Computed values

At the LAK on r2SCAN geometries level, an O atom (bonded to 1 In and 2 Ga at 1.80 to 2.31 Å) in amorphous In-Ga-Zn oxide (In:Ga:Zn = 1:4:1) (defect-free, quenched sample 6) (remark: such values missed their lab check; a learned potential made the glass; the sign means little, as η is near 1) shows a ¹⁷O quadrupolar coupling constant C_Q of 4.97 MHz.

At the r2SCAN+rVV10 level, a (2×2) fcc-hollow O adlayer (0.25 ML) on Ir(111) with a further 23.6 F per nm² adsorbed (A = 1.02 nm² per surface cell) (remark: a rebuilt layer, which a real surface needn't reach) shows a q_Ir from Bader analysis before modification, averaged over surface Ir that will bond to 1 added F of 0.09 e, a mean atoms-in-molecules (AIM) Bader charge after the modification for surface Ir having 1 added F in its coordination shell of 0.34 e, an initial mean bond distance to back-bonded Ir neighbours, intact bonds, for surface Ir that takes up 1 added F of 2.702 angstrom and a post-modification average Ir–Ir back-bond distance (unbroken bonds) at surface Ir sites with 1 added F of 2.694 angstrom.

At the r2SCAN with half a core hole level, an O atom (neighbours Ga at 1.87 Å (which has 4 O), Ga at 1.89 Å (4 O), Ga at 1.95 Å (5 O)) in a-Ga-Zn-O (cation ratio Ga:Zn = 2:1) (defect-free quenched configuration #4, spectral broadening 1 eV, measured ZnO peak used as the energy calibration standard) (remark: such values missed their lab check; a learned potential made the glass) shows an oxygen K-edge XAS onset (0.25 Mb cross-section threshold) of 532.92 eV, a spectral centroid Ec of the oxygen K-edge absorption in the range 528 to 548 eV of 539.08 eV, an oxygen K-edge absorption peak energy (1st of 2 peaks) of 535.3 eV and an O K-edge XAS peak position (peak 2 of 2) of 538.1 eV.

At the r2SCAN+rVV10//rev-vdW-DF2 level, CH₂CHCHC(ads) → CHCHCHC(ads) + H(ads) on Al/Cu-terminated η2-CuAl(001) in the b < c < a axis setting (remark: not checked against measurements) shows a ΔE of reaction with adsorbates at infinite separation of 0.48 eV.

According to r2SCAN molecular dynamics, the recoil ejection of HfCl from the surface of HfO₂(1̄11) (monoclinic), bare then modified, O ⟶ 2 Cl at 1.5 nm⁻² (outward normal kick, whole HfCl moiety with shared ligands, anchored by 6 Hf-O, 1 Hf-Cl and 1 Cl-Hf bonds, Hf 2.49 Å below the highest atom, 1.31 nm² cell, 0 K) (remark: not checked against measurements) has an estimated kinetic energy of outward center-of-mass motion of escaped HfCl₂O₂ for a recoil of 24.13 eV of 0.60 eV, an estimated kinetic energy of outward center-of-mass motion of escaped HfCl₂O₂ for a recoil of 25.92 eV of 2.84 eV and an estimated kinetic energy of outward center-of-mass motion of escaped HfCl₂O₂ for a recoil of 30.54 eV of 6.34 eV.

At the r2SCAN molecular dynamics level, one impact of a neutral 50 eV Ar atom on β-Si3N4(0001) with 6.0 NH2 and 6.0 NH per nm², after adding 5.3 HCl per nm² (incident along the normal, aimed at a point 0.1 Å from the highest Si atom, on a line that passes 1.22 Å from H 4.1 Å above the top and 0.33 Å from H 3.1 Å above the top, slab at 0 K) (remark: one trajectory, not a mean) shows a maximum depth d_max of Ar below the topmost host atom (negative above it) of 0.66 angstrom, a projectile–Cl d_min over the whole run of 2.07 angstrom, a projectile–H d_min over the whole run of 1.52 angstrom, a projectile–N d_min over the whole run of 1.68 angstrom and a projectile–Si d_min over the whole run of 1.98 angstrom.

According to RPBE//r2SCAN+rVV10, the removal of one surface atom as PBr3(g) on initially clean InP(110) after adsorption of 2.7 Br atoms per nm² (A = 1.47 nm² per surface cell) (remark: not checked against measurements; a rebuilt layer, which a real surface needn't reach; an upper bound) has an E_removal (easiest site found, any ligands from the surface) of 3.02 eV.

According to optB88-vdW//rev-vdW-DF2, Cu(dmap) adsorbed on Al/Cu-terminated θ-CuAl2(101) (dmap: 1-dimethylamino-2-propoxide) (remark: the same calculation in rev-vdW-DF2 missed its lab check) has a ΔEf (vs. Cu(s), CH₄(g), H₂O(g), NH₃(g), H₂(g)) of 2.39 eV.

According to PW6B95-D3(BJ)//ωB97X-D3(BJ), the formation of CH₃SiHClSi(CH₃)₂CH₃ from Si(CH₃)₄ and SiHCl via gas-phase insertion has an enthalpy change of the reaction at 298 K of -191.0 kJ mol⁻¹.

At the r2SCAN level, Ruᵢ in rhombohedral lanthanum aluminum oxide (R3̄c) (ground-state configuration along the migration path) (remark: rough, as the host's stress is far from linear; a rival form or path lies close; the supercell may bias an open shell's anisotropy; depends on the cell's size; not checked against measurements) shows a lowest principal value of the elastic dipole tensor for q = +1, EF = E_VBM (positive = expansive) of 20.5 eV, an intermediate principal value of the force dipole tensor (elastic dipole, positive for dilation of the crystal) in the +1 charge state, EF at the valence band top of 23.0 eV and a maximum principal elastic dipole, charge +1, EF − E_VBM = 0 (positive for expansion) of 34.0 eV.

At the r2SCAN level, an In atom (bonded to 6 O; 3.95 Å from the defect) at an O vacancy holding one H (charge +1; as H on metal; the missing O was bonded to 1 In and 3 Zn; nearest metals Zn at 1.9 Å, Zn at 2.3 Å, Zn at 2.5 Å, In at 2.8 Å and Zn at 3.8 Å) in amorphous multicomponent oxide with In, Ga and Zn cations in a mole ratio of 2:1:2 (remark: such values missed their lab check, which had only other elements; a learned potential made the glass) shows a C_Q(¹¹⁵In) of 128 MHz and an electric field gradient asymmetry parameter of 0.78.

At the LDA on r2SCAN+rVV10 geometries level, a substrate-free Hf₀.₅Zr₀.₅O₂ film with a thickness of 6 cation layers, cut parallel to the (111) plane of the polar Pca21 crystal (polar axis c, Hf and Zr in alternate planes, with 1 × (OH⁻ added on the positive face and H⁺ added on the negative face), doped with 2 Gd for Hf and 1 O vacancy per 45 Å² cell, dopants in the outermost cation layer at the polarization's negative face) (remark: not checked against measurements; includes a lasting rearrangement of the host) shows a dissolution energy of bixbyite Gd₂O₃ with displaced host cations forming monoclinic HfO₂ of -0.624 eV per Gd.

According to r2SCAN, nitrogen vacancy near the Al₂O₃/GaN(0001) interface (0.9 Å inside GaN from interface 2, Al₂O₃/GaN on the (0001̄) N face) (remark: one site in one model; includes a wider rearrangement of the stack; the defect moves or rebonds away from this site; an unsure charge correction; the same calculation in HSE06 missed its lab check) has a (+3/+1) charge transition level above the VBM of GaN of 0.76 eV.

According to rev-vdW-DF2//r2SCAN+rVV10, the reaction Mg(C5H5)2(g) + NH2* → NH(MgC5H5)* + C5H6(g) (exchange with a surface group; the two bonds swap partners) at a surface In atom on otherwise adsorbate-free InN(101̄0) surface (H bonded to a neighbouring N, A = 1.61 nm² per cell) (remark: not checked against measurements; a higher saddle may lie on the way; a lower path may exist; the saddle covers only a later part of the step; the saddle covers only part of the step; the surface rearranged as it relaxed) has an energy barrier of the reverse surface reaction, from adsorbed products of 1.21 eV.

At the r2SCAN level, an O atom (bonded to 1 In, 1 Ga and 2 Zn; 2.89 Å from the defect) at interstitial H (charge -1; as a hydroxyl; nearest metals Zn at 2.3 Å, Zn at 2.3 Å, Zn at 2.6 Å, Zn at 2.7 Å and In at 2.8 Å) in amorphous multicomponent oxide with In, Ga and Zn cations in a mole ratio of 1:3:6 (remark: not checked against measurements; a learned potential made the glass; metals trap two of the electrons, and in HSE06 such forms are almost never as stable as charge +1; without the cell's charged background, about 0.2 eV higher per unit of positive charge; with the core hole its sign may differ) shows an initial-state O 1s binding energy relative to the average for oxygen in the defect-free film of -0.18 eV and an O 1s binding energy shift without final-state effects, relative to the same atom in the absence of the defect of -0.16 eV.

At the r2SCAN+rVV10 level, the band of the C-H stretch of CH3 bonded to N (the higher in wavenumber of 2 such; 2 modes per cell) at the reacting site before the step NMe2* → MeN=CH2* + H* (earlier: NMe2 is adsorbed alone) on pristine Ru(0001) slab (A_cell = 1.0 nm²) (remark: such values missed their lab check in r2SCAN+rVV10) shows a harmonic vibrational frequency (intensity-weighted average) of 2983 cm^-1, a Morse-estimated fundamental ν01 of 2818 cm^-1 and a harmonic vibrational frequency upon H-to-D isotopic substitution of 2178 cm^-1.

According to HSE06, S_O-B_Si in low quartz (silicon(IV) oxide) (charge +2, spin 1/2, about C1 symmetry, nucleus: B with 3 O at 1.32 to 1.52 Å, part of the defect, 3.53 Å from the atom with the most spin) (remark: in a test radical the isotropic part was over 25% off the all-electron value) has a ¹¹B Fermi contact term A_iso of -0.62 MHz and a ¹¹B anisotropic hyperfine constant b (A∥ = a + 2b) of 0.60 MHz.

At the r2SCAN level, Bi diffusion by exchange with a vacancy in zirconium(IV) carbide (ZrC) (Fm3̄m) (substitutional on the C site, paired with V_C) shows a magnetic moment of the bismuth atom in the minimum-energy configuration of 0 μB, a defect-induced volume change upon relaxation, lowest-energy state of 25.4 Å3, a shortest Bi–Zr interatomic distance in the most stable configuration of 2.61 angstrom and a shortest Bi–C interatomic distance in the most stable configuration of 3.33 angstrom.

At the B3LYP-D4/C-PCM level, the first activated complex formed as HF splits the gallium–arsenic bond of Ga(OH)₂(H₂O)-AsH₂ (a cluster mimicking GaAs) in aqueous solution (4 further explicit waters, etchant at 1 mol/L, a path on which the metal first binds the new group; at this point: Ga-F forms) shows a distance between the central Ga and the leaving As of 2.423 angstrom, a magnitude of the imaginary frequency ν‡ of 124 cm^-1, a forming Ga–F bond distance of 2.367 angstrom and an entering group–reaction centre–leaving group angle of 85 °.

At the DD-PBE0 on HSE06 geometries level, Sc on Al's site next to Zr on Al's site in wurtzite AlN (P63mc) (charge 0, spin 1/2, about C1 symmetry, nucleus: Sc with 4 N at 2.05 to 2.10 Å, part of the defect, 3.02 Å from the atom with the most spin) shows an atomic spin population (Voronoi partitioning) of 0.288 electrons.

At the optB86b-vdW level, antiparallel bilayer SnS₂ sliding from AbC AcB to AbC BaC stacking (out-of-plane pressure of 4 GPa, stacking labeled bottom to top, anions in uppercase) (remark: not checked against measurements) shows a peak interlayer shear stress τ_max of 1154 MPa.

According to LAK on r2SCAN geometries, an O atom (bonded to 2 Ga and 1 Zn; 3.70 Å from the defect) at interstitial H (charge -1; as a hydroxyl; nearest metals Ga at 2.4 Å, Zn at 2.5 Å, Zn at 2.5 Å, Ga at 2.6 Å and Ga at 2.7 Å) in a-Ga-Zn-O (cation ratio Ga:Zn = 5:1) (remark: such values missed their lab check; a learned potential made the glass; metals trap two of the electrons; includes a lasting rearrangement of the glass) has a ¹⁷O quadrupolar coupling constant C_Q of 4.74 MHz.

According to ωB97M-V/SMD//B3LYP-D4, the intermediate in the aqueous cleavage of the Si-B bond of SiH2(OH)-BH3⁻ (a cluster model of boron-doped silicon) by acid hydrolysis with H3O⁺ (3 further explicit waters, etchant at 1 mol/L, direct path with no adduct; at this point: with the bond whole) has a Wiberg index of the scissile Si–B bond to the leaving group of 0.36, an intrinsic atomic orbital (IAO) charge on the Si center of 1.25 e and an IAO charge on the leaving B of -0.34 e.

According to HSE06 on r2SCAN geometries, Cd_Si at the 60° perfect dislocation in elemental silicon (Si) (Fd3̄m) (Burgers vector 1/2⟨110⟩, line along ⟨110⟩, glide plane (111), core structure: glide set, with a 5/7 ring and its core atoms paired along the line, one defect per 15.4 Å of line) (remark: the same calculation in r2SCAN missed its lab check) has an Eb to the dislocation (Eb > 0 attractive), EF − E_VBM = 0.23 eV of 1.36 eV and an Eb to the dislocation (Eb > 0 attractive), EF − E_VBM = 0.73 eV of 1.55 eV.

At the HSE06 (relaxed in HSE06) + transition-state theory with r2SCAN prefactors level, hydrogen interstitial (H_i) in amorphous In-W oxide with In:W = 14:1 (averaged over samples) (remark: a learned potential made the glass; the activation energy is too high, to judge by measurements on In-Ga-Zn oxides) shows a log10 D (cm²/s) at 100 °C, EF at the CBM, with trapping in charge state -1 of -18.1, a log10 D (cm²/s) at 200 °C, EF at the CBM, with trapping in charge state -1 of -14.7, a log10 D (cm²/s) at 300 °C, EF at the CBM, with trapping in charge state -1 of -12.4 and a log10 D (cm²/s) at 400 °C, EF at the CBM, with trapping in charge state -1 of -10.8.

According to transition-state theory on RPBE with PBEsol's prefactor, an isolated Rh adatom at a close-packed step edge of Nb(110) (remark: the same calculation in r2SCAN+rVV10 missed its lab check on barriers; the slab's magnetism may be an artefact) has a per-path rate constant for adatom hopping on the terrace at 25 °C of 63000 s⁻¹, a per-path rate constant for adatom hopping on the terrace at 100 °C of 1.9e+06 s⁻¹, a per-path rate constant for adatom hopping on the terrace at 250 °C of 9.5e+07 s⁻¹ and a per-path rate constant for adatom hopping on the terrace at 400 °C of 8.2e+08 s⁻¹.

According to B3LYP-D4/C-PCM, the second transition state in the aqueous cleavage of the Si-O bond of Si(OH)3-OGe(OH)3 (a cluster model of SiGe's oxide) by H3PO4 with H3O⁺ (3 further explicit waters, etchant at 1 mol/L, its parts already together, associative path; at this point: H transfer) has a distance between the central Si and the leaving O of 1.862 angstrom and a magnitude of the imaginary frequency ν‡ of 486 cm^-1.

According to rev-vdW-DF2//r2SCAN+rVV10, the ligand transfer F* + BCl3 → Cl* + BFCl2, which hands Cl to a top Ga atom (originally bonded to 3 F and 2 O) on fluorinated β-Ga₂O₃(010) with 11.6 F/nm² (A = 1.37 nm² per surface cell) (remark: r2SCAN+rVV10 missed its lab check on barriers; no saddle was found; the ligand ends on another atom; the surface is metastable, as it has a lower form) has an activation energy Ea, referenced to the adsorbed state of 0.37 eV.

At the HSE06 on r2SCAN geometries level, the metal with the most spin at an O vacancy holding one H (charge 0; with one electron trapped on metals) in amorphous multicomponent oxide with In, Ga and Zn cations in a mole ratio of 3:1:2 (remark: not checked against measurements; a learned potential made the glass; this method's Ga and In couplings were 30 to 70% too small in two measured radicals; the isotropic part lacks core polarization; such forms are almost never the stable ones; most sites may ionize in a larger cell) shows an a_iso(¹¹⁵In), mean of 4 In sites of 5997 MHz, a Fermi-contact term of the ¹¹⁵In hyperfine interaction (lowest value among 4 sites where that atom is In) of 2465 MHz, a highest ¹¹⁵In Fermi contact hyperfine coupling over 4 sites where the metal in question is In of 7302 MHz and a variation (1σ) of the isotropic hyperfine coupling constant of the ¹¹⁵In nucleus over 4 sites where that metal is In of 2361 MHz.

According to r2SCAN molecular dynamics, one impact of a neutral 50 eV Ar atom on clean Si₀.₅Ge₀.₅(100) with the p(2×2) buckled-dimer reconstruction (incident at 55° from the normal, on a line that passes 1.65 Å from Ge at the top and 1.99 Å from Ge 1.5 Å below the top, slab at 0 K) (remark: not checked against measurements; not converged with the k-mesh; one trajectory, not a mean) has a post-relaxation number of broken bonds between the remaining slab atoms of 4 and a number of bonds formed in the slab between the remaining atoms after relaxation of 7.

At the ωB97M-V/SMD//B3LYP-D4 level, the first transition structure for solution-phase (water) oxidation of the Si–Si linkage of Si(SiH₃)(OH)₂–SiH₃, a silicon cluster model, by HO₂⁻ (4 further explicit waters, etchant at 1 mol/L, multistep oxidation; at this point: Si-O forms) shows a WBI(Si–Si_leaving) of 0.91, an intrinsic atomic orbital (IAO) charge on the Si center of 1.10 e, an IAO charge on the leaving Si of 0.31 e and a Si-O Wiberg bond order (forming bond) of 0.22.

According to r2SCAN+rVV10, the reaction Mn* + WF6(g) → [1 W in Mn's place, with 4 F adsorbed]* + MnF2(g) at a top Mn atom (originally bonded to 5 O) on MnO(100) at zero adsorbate coverage (A = 1.35 nm² per surface cell) (remark: not checked against measurements; the new atom lies far from the old one's site) has a conversion-step reaction energy (negative = exothermic) of -1.07 eV.